DFT results

At the DFT (r2SCAN) level, La6Fe2Au (space group Immm) shows an avg. Bader charge (La) of 0.76 e, an avg. Bader charge (Fe) of -1.27 e and an avg. Bader charge (Au) of -2.00 e.
At the r2SCAN+rVV10 level, La<sub>3</sub>Sb<sub>2</sub>P (space group Fddd) shows an avg. Bader charge (La) of 1.63 e, an avg. Bader charge (Sb) of -1.57 e and an avg. Bader charge (P) of -1.76 e.
At the r2SCAN+rVV10 level, Na<sub>4</sub>PbSi<sub>2</sub>Te<sub>6</sub> (space group C2) shows an avg. Bader charge (Na) of 0.85 e, an avg. Bader charge (Pb) of 0.80 e, an avg. Bader charge (Si) of 0.79 e and an avg. Bader charge (Te) of -0.96 e.
According to DFT (r2SCAN), La<sub>6</sub>RhAl<sub>2</sub> (space group P-62m) has an avg. Bader charge (La) of 0.80 e, an avg. Bader charge (Rh) of -1.85 e and an avg. Bader charge (Al) of -1.46 e.
At the DFT (r2SCAN) level, Ba3CaMg8 (space group R3m) shows an avg. Bader charge (Ba) of 0.91 e, an avg. Bader charge (Ca) of 1.25 e and an avg. Bader charge (Mg) of -0.50 e.
According to DFT (r2SCAN), Y<sub>2</sub>CrMnSi<sub>2</sub>C (space group Cm) has an avg. Bader charge (Y) of 1.71 e, an avg. Bader charge (Cr) of 0.58 e, an avg. Bader charge (Mn) of 0.31 e, an avg. Bader charge (Si) of -1.24 e and an avg. Bader charge (C) of -1.84 e.
According to r2SCAN+rVV10, SnP<sub>2</sub>S<sub>6</sub> (space group R3) has an avg. Bader charge (Sn) of 1.65 e, an avg. Bader charge (P) of 1.31 e and an avg. Bader charge (S) of -0.71 e.
At the DFT (r2SCAN) level, FrSr(BH4)3 (space group P2_12_12, No. 18) shows an avg. Bader charge (Fr) of 0.90 e, an avg. Bader charge (Sr) of 1.63 e, an avg. Bader charge (B) of 1.79 e and an avg. Bader charge (H) of -0.66 e.
According to DFT (r2SCAN), BaRh2Sn2 (space group P4/nmm) has an avg. Bader charge (Ba) of 1.27 e, an avg. Bader charge (Rh) of -0.88 e and an avg. Bader charge (Sn) of 0.24 e.
At the r2SCAN+rVV10 level, Ba<sub>2</sub>TeCl<sub>2</sub> (space group P-3m1) shows an avg. Bader charge (Ba) of 1.53 e, an avg. Bader charge (Te) of -1.40 e and an avg. Bader charge (Cl) of -0.83 e.
At the DFT (r2SCAN) level, MgAuZn (space group P63/mmc) shows an avg. Bader charge (Mg) of 1.61 e, an avg. Bader charge (Au) of -1.66 e and an avg. Bader charge (Zn) of 0.06 e.
According to DFT (r2SCAN), LaZn2PN4 (space group I-42m) has an avg. Bader charge (La) of 1.96 e, an avg. Bader charge (Zn) of 1.07 e, an avg. Bader charge (P) of 3.52 e and an avg. Bader charge (N) of -1.90 e.
At the DFT (r2SCAN) level, SrAu<sub>11</sub>Ge (space group C2/m) shows an avg. Bader charge (Sr) of 1.52 e, an avg. Bader charge (Au) of -0.19 e and an avg. Bader charge (Ge) of 0.55 e.
According to DFT (r2SCAN), YScCu<sub>2</sub> (space group Amm2) has an avg. Bader charge (Y) of 1.51 e, an avg. Bader charge (Sc) of 1.46 e and an avg. Bader charge (Cu) of -1.48 e.
At the DFT (r2SCAN) level, ferroelectric sodium nitrite shows an avg. Bader charge (Na) of 0.89 e, an avg. Bader charge (N) of 0.49 e and an avg. Bader charge (O) of -0.69 e.
According to r2SCAN+U, Na<sub>5</sub>FeO<sub>4</sub> (space group Pbca) has an avg. Bader charge (Na) of 0.85 e, an avg. Bader charge (Fe) of 1.63 e and an avg. Bader charge (O) of -1.47 e.